Computed values

zinc blende molybdenum mononitride by DFT-LDA → mean density of states in a window of roughly ±0.2 eV centred on E_F 0.981 states/eV per atom, mean magnitude of the group velocity on the Fermi surface 4.087 10⁵ m/s, relative energy vs. the P63mc polymorph 455.1 meV/atom
ordered Hf1.5Zr0.5N (#38), -0.75% biaxial strain in the (100) plane by DFT (PBE) → mean density of states in a window of roughly ±0.2 eV centred on E_F 0.441 states/eV per atom, elastic strain energy 2.335 meV/atom, average in-plane stress (tensile positive) -3.111 GPa